Computed values

## ordered AlP0.4As0.6 (space group I-4m2, No. 119), P = 1 GPa
HSE06 results
onset energy of strong light absorption (abs. coeff. 10/μm): 3.966 eV
reflectance (589 nm): 23.72 %
RI at 589 nm: 2.899
optical constant k at λ = 589 nm: 0.000
RI at 193 nm: 2.102
optical constant k at λ = 193 nm: 2.938